Ag2TiSc (Pmma) was studied in PBEsol (remark: doubtful), where its density of states within about 0.2 eV of the Fermi energy equals 1.112 states/eV per atom and its max. atomic spin moment ms equals 0.655 μ_B.
Au3Ca2 (P-3m1) was studied in r²SCAN+SOC, where its density of states within about 0.2 eV of the Fermi energy equals 0.332 states/eV per atom.
Sn2Co (Fm-3m) (-0.5% biaxial strain in the (001) plane) was studied in HSE06, where its density of states within about 0.2 eV of the Fermi energy equals 0.403 states/eV per atom, its average electron speed at the Fermi level equals 8.058 10⁵ m/s, its strain-induced change in total energy equals 0.553 meV atom⁻¹ and its average in-plane stress (tensile positive) equals -0.959 GPa.
Within AM05, TiHfC2 (Pmmn) is found to have a density of states within about 0.2 eV of the Fermi energy of 0.149 states/eV per atom.